{"formula": "IrAl", "sg": "No. 221", "case": "I interstitial (I_i), p(I2) = 1 bar, compound formation neglected", "xc": "DFT-r2SCAN", "remark": "not checked against measurements; the real crystal is probably full of vacancies, unlike this ideal one; the small cell strains the interstitial, raising its energy", "log₁₀ solubility of I (I/host atomic ratio) at 100 °C": -199.2, "log₁₀ solubility of I (I/host atomic ratio) at 400 °C": -112.5, "log₁₀ solubility of I (I/host atomic ratio) at 800 °C": -72.2}